Calculated properties

Task: estimate the HSE06 result for ZnAl2Te4 (space group I-4, no. 82) (temperature: 300).
Answer: lattice part of the thermal conductivity parallel to c at room temperature (Boltzmann transport theory, HSE06 hybrid DFT) 6.34 W m⁻¹ K⁻¹

Task: estimate the HSE06 result for Ba5In4Te4S7 (space group Imm2, no. 44) (temperature: 300).
Answer: lattice part of the thermal conductivity parallel to c at room temperature (Boltzmann transport theory, HSE06 hybrid DFT) 0.79 W m⁻¹ K⁻¹

Task: estimate the HSE06 result for Mg3ZnSe4 (space group P-43m, no. 215) (temperature: 300).
Answer: lattice part of the thermal conductivity parallel to c at room temperature (Boltzmann transport theory, HSE06 hybrid DFT) 15.97 W m⁻¹ K⁻¹

Task: estimate the HSE06 result for SrZr(BO3)2 (space group R-3, no. 148) (temperature: 300).
Answer: lattice part of the thermal conductivity parallel to c at room temperature (Boltzmann transport theory, HSE06 hybrid DFT) 3.49 W m⁻¹ K⁻¹